compound & space group & case & method & remark & result \\
\hline
(11$\bar{2}$) C$_{3}$H$_{5}$LiO$_{4}$ surface & #14 & terminated by H (out of Li$_{2}$H$_{5}$CO), with Li$_{2}$H$_{4}$CO (out of Li$_{2}$H$_{5}$CO) and HO$_{3}$ beneath & r²SCAN+rVV10 & - & occupied surface-state energy relative to the VBM 0.65 eV; unoccupied surface-state depth (E$_{c}$ − E$_{ss}$) 0.23 eV; scalar surface stress ½ Tr f (positive if tensile) 0.0 N/m \\
Sc2Se3 & Fddd & As on Se's site, site 32h at 0.12 0.37 0.21, in the growth that favours it most & r²SCAN with HSE06 band edges & further charges may be stable & midgap formation energy 1.01 eV \\